[r2SCAN+rVV10] Ga₃O₄F (P-3, #147): total magnetic moment per atom = 0.00 μ_B/atom
[r2SCAN+rVV10] SrMgTe₂ (P3m1, #156): total magnetic moment per atom = 0.00 μ_B/atom